r2SCAN+rVV10 predicts that monoclinic La<sub>6</sub>BiAs<sub>5</sub> (C2/m) has a spectral position of the reflectivity minimum of 520 nm and a reflectance at the dip minimum of 32 %.
r2SCAN meta-GGA predicts that tetragonal Sr<sub>2</sub>MgNi<sub>3</sub>As<sub>4</sub> (P-4m2) has a spectral position of the reflectivity minimum of 560 nm and a reflectance at the dip minimum of 21 %.
r2SCAN meta-GGA gives orthorhombic TaV<sub>6</sub>Mo<sub>5</sub> (Cmmm) a spectral position of the reflectivity minimum of 420 nm and a reflectance at the dip minimum of 55 %.
r2SCAN meta-GGA predicts that rhombohedral La<sub>6</sub>CoIn<sub>2</sub>C (R-3) has a spectral position of the reflectivity minimum of 690 nm and a reflectance at the dip minimum of 48 %.
r2SCAN+rVV10 gives tetragonal BaAu<sub>4</sub>SnSb<sub>2</sub> (P4/mmm) a spectral position of the reflectivity minimum of 720 nm and a reflectance at the dip minimum of 57 %.
r2SCAN meta-GGA gives Sc4Pd2CuIn (R-3m) a spectral position of the reflectivity minimum of 440 nm and a reflectance at the dip minimum of 32 %.
r2SCAN meta-GGA gives orthorhombic Ca<sub>2</sub>Au<sub>3</sub>In<sub>4</sub>Si<sub>2</sub> (Cmmm) a spectral position of the reflectivity minimum of 560 nm and a reflectance at the dip minimum of 54 %.
r2SCAN meta-GGA predicts that Sr3In8 (Immm) has a spectral position of the reflectivity minimum of 550 nm and a reflectance at the dip minimum of 55 %.